First-principles data

When an O atom (in a molecule with no bond to the surface; bonded to C; one of 6 alike) of intact adsorbed dicobalt hexacarbonyl tert-butylacetylene on a-SiO2 (4.1 OH/nm²) (adsorbate coverage of 0.69 per nm²) is calculated with r2SCAN ΔSCF on r2SCAN+rVV10 geometries (remark: its lab check passed, but had no case like this; one small patch, and a learned potential made the glass; the surface is metastable, as it has a lower form), the core-level O 1s binding energy (from the vacuum level of the adsorbate-free surface, calibrated to one measured line) is 538.93 eV, the core-level O 1s binding-energy shift (relative to the substrate's own line) is 0.72 eV, the initial-state part of the O 1s shift (relative to the substrate's own line) is 1.42 eV and the final-state (screening) part of the O 1s shift (relative to the substrate's own line) is -0.70 eV.
We ran HSE06 ΔSCF on r2SCAN+rVV10 geometries on a surface O atom (bonded to 3 Hf, and to Hf of the adsorbate; 1.4 Å below the adsorbate-free surface's top heavy atom) beside the adsorbed product of the step O-H* + O-Hf(NMe2)3* → (O)2Hf(NMe2)2* + HNMe2 (earlier: Hf(NMe2)4 binds at O-H and loses NMe2 as HNMe2) on hydroxylated monoclinic HfO2(-111), with 2.3 terminal OH and 2.3 bridging OH per nm² (coverage 0.76 per nm²) (remark: its lab check passed, but had no case like this; the product may have lower forms) and found that its core-level O 1s binding energy (from the vacuum level of the adsorbate-free surface, calibrated to one measured line) is 534.79 eV and its core-level O 1s binding-energy shift (relative to the substrate's own line) is -0.41 eV.
We ran PBEsol ΔSCF on r2SCAN+rVV10 geometries on a surface O atom (bonded to H and 2 Zr; donating an H bond to O; 0.1 Å above the adsorbate-free surface's top heavy atom) beside reacted H2O (split into OH (on Zr) and H (on O)) on pristine (-111) facet of m-ZrO2 (adsorbate coverage of 0.75 per nm²) (remark: its lab check passed, but had no case like this; other products may be lower) and found that its core-level O 1s binding energy (from the vacuum level of the adsorbate-free surface, calibrated to one measured line) is 536.17 eV and its core-level O 1s binding-energy shift (relative to the substrate's own line) is 0.83 eV.
When an O atom (in OH; bonded to H, and to Al of the surface; accepting an H bond from O) of reacted H2O (split into OH (on Al) and H (on O)) on bare non-crystalline Al2O3 (adsorbate coverage of 0.90 per nm²) is calculated with r2SCAN ΔSCF on r2SCAN+rVV10 geometries (remark: one small patch, and a learned potential made the glass; other products may be lower), the core-level O 1s binding energy (from the vacuum level of the adsorbate-free surface, calibrated to one measured line) is 537.89 eV, the core-level O 1s binding-energy shift (relative to the substrate's own line) is 1.02 eV, the initial-state part of the O 1s shift (relative to the substrate's own line) is 0.00 eV and the final-state (screening) part of the O 1s shift (relative to the substrate's own line) is 1.02 eV.
We ran r2SCAN ΔSCF on r2SCAN+rVV10 geometries on a surface O atom (bonded to 4 Zn; 1.7 Å below the surface's top heavy atom; one of 6 alike) of fluorinated wurtzite ZnO(0001), with 5.6 bridging F per nm² (remark: its lab check passed, but had no case like this; the slab has an unscreened polarization field) and found that its core-level O 1s binding energy (from the vacuum level, calibrated to one measured line) is 535.98 eV and its final-state (screening) part of the O 1s shift (relative to the substrate's own line) is -0.01 eV.